Calculated properties

r2SCAN predicts that MoCoSi (Pnma) has a net magnetic moment of 0.30 μB/atom.
r2SCAN+rVV10 gives the (11-22) surface of Nb3V2Ge3C (P63/mcm) a work function of 4.35 eV.